First-principles data

compound, system, functional, remark, "C 1s binding energy (referenced to the vacuum level of the adsorbate-free surface, calibrated to one measured line) [eV]"
amorphous SiO2 with 4.1 Si-CH3 per nm², "C atom (in C5H2F6O2; bonded to 3 F and C; one of 2 alike) of reacted hexafluoroacetylacetone (enol) (turned into C6H5F6O2 (with CH3 from the slab, on Si)), coverage 0.69 per nm²", r2SCAN ΔSCF on r2SCAN+rVV10 geometries, "its lab check passed, but had no case like this; one small patch, and a learned potential made the glass; other products may be lower", 297.40